[r2SCAN+U] monoclinic Co2O3 in C2/m: largest atom-resolved magnetic moment = 2.75 μB, μ_0M_s = 0.00 T, energy change from FM to the most stable non-FM ordering = -147.7 meV per magnetic atom